Computed values

[r²SCAN+rVV10] RbAgSnTe3 (P2_1/m): mean Bader effective charge Q_B of Rb = 0.79 e, mean Bader effective charge Q_B of Ag = 0.08 e, mean Bader effective charge Q_B of Sn = 0.92 e, mean Bader effective charge Q_B of Te = -0.60 e
[r²SCAN+rVV10] Cs3SiTe3 (C2/m): mean Bader effective charge Q_B of Cs = 0.76 e, mean Bader effective charge Q_B of Si = 0.74 e, mean Bader effective charge Q_B of Te = -1.01 e
[r²SCAN] LaAg2In3 (C2/m): mean Bader effective charge Q_B of La = 1.46 e, mean Bader effective charge Q_B of Ag = -0.63 e, mean Bader effective charge Q_B of In = -0.06 e
[r²SCAN] BaMgGe2 (Pnma): mean Bader effective charge Q_B of Ba = 1.18 e, mean Bader effective charge Q_B of Mg = 1.50 e, mean Bader effective charge Q_B of Ge = -1.34 e
[r²SCAN] BaIn4F12 (Im-3m): mean Bader effective charge Q_B of Ba = 1.74 e, mean Bader effective charge Q_B of In = 1.96 e, mean Bader effective charge Q_B of F = -0.80 e
[r²SCAN] YAg4In (F-43m): mean Bader effective charge Q_B of Y = 1.71 e, mean Bader effective charge Q_B of Ag = -0.38 e, mean Bader effective charge Q_B of In = -0.19 e
[r²SCAN] antiperovskite Mn3IrN: mean Bader effective charge Q_B of Mn = 1.02 e, mean Bader effective charge Q_B of Ir = -1.46 e, mean Bader effective charge Q_B of N = -1.59 e
[r²SCAN+rVV10] TlAuCl2 (R-3m): mean Bader effective charge Q_B of Tl = 0.73 e, mean Bader effective charge Q_B of Au = 0.35 e, mean Bader effective charge Q_B of Cl = -0.54 e
[r²SCAN] YRuRh (Imma): mean Bader effective charge Q_B of Y = 1.64 e, mean Bader effective charge Q_B of Ru = -0.69 e, mean Bader effective charge Q_B of Rh = -0.95 e
[r²SCAN+U+rVV10] C2H10CrN2O4 (P212121): mean Bader effective charge Q_B of N = -1.18 e, mean Bader effective charge Q_B of H = 0.34 e, mean Bader effective charge Q_B of Cr = 2.18 e, mean Bader effective charge Q_B of C = 0.31 e, mean Bader effective charge Q_B of O = -0.95 e
[r²SCAN] Sc2Ru5B2As (P4/mbm): mean Bader effective charge Q_B of Sc = 1.58 e, mean Bader effective charge Q_B of Ru = -0.45 e, mean Bader effective charge Q_B of B = -0.35 e, mean Bader effective charge Q_B of As = -0.23 e
[r²SCAN+rVV10] Tl3AsSe4 (Pnma): mean Bader effective charge Q_B of Tl = 0.56 e, mean Bader effective charge Q_B of As = 0.62 e, mean Bader effective charge Q_B of Se = -0.57 e
[r²SCAN] Hf2TiNi3PdAs4 (Pm): mean Bader effective charge Q_B of Hf = 1.70 e, mean Bader effective charge Q_B of Ti = 1.42 e, mean Bader effective charge Q_B of Ni = -0.22 e, mean Bader effective charge Q_B of Pd = -0.47 e, mean Bader effective charge Q_B of As = -0.92 e
[r²SCAN] LiBaCuF6 (P312): mean Bader effective charge Q_B of Li = 0.92 e, mean Bader effective charge Q_B of Ba = 1.77 e, mean Bader effective charge Q_B of Cu = 1.76 e, mean Bader effective charge Q_B of F = -0.74 e
[r²SCAN] orthorhombic scandium molybdate: mean Bader effective charge Q_B of Sc = 2.21 e, mean Bader effective charge Q_B of Mo = 2.78 e, mean Bader effective charge Q_B of O = -1.06 e
[r²SCAN+U] TiVMoO6 (P42nm): mean Bader effective charge Q_B of Ti = 2.41 e, mean Bader effective charge Q_B of V = 2.03 e, mean Bader effective charge Q_B of Mo = 2.67 e, mean Bader effective charge Q_B of O = -1.19 e